Calculated properties

r²SCAN ΔSCF on r²SCAN+rVV10 geometries gives a surface Cu atom (bonded to H and 7 Cu; level with the adsorbate-free surface's top heavy atom; one of 2 alike) beside the adsorbed product of the step N2H4 → NHNH2* + H* (N2H4 dissociates at a bond to H) on bare Cu(110) slab (coverage 0.93 per nm²) (remark: the product may have lower forms) a Cu 2p3/2 core-level binding energy (CLBE, Fermi-level reference, aligned to one measured peak) of 932.60 eV, a Cu 2p3/2 relative binding energy (substrate line set to zero) of -0.20 eV, an initial-state part of BE(Cu 2p3/2) − BE(substrate Cu 2p3/2) of -0.39 eV and a final-state relaxation term in BE(Cu 2p3/2) − BE(substrate Cu 2p3/2) of 0.19 eV.